Simulation summary

According to PBEsol+DMFT, a (001) slab of V$_{5}$Se$_{2}$S$_{2}$ in C2/m (6.4-Å-thick slab) has a largest lasting moment of a d shell in the paramagnet of 1.165 μB, a largest instantaneous moment of a d shell of 2.186 μB and a mass enhancement of the quasiparticles of 1.954.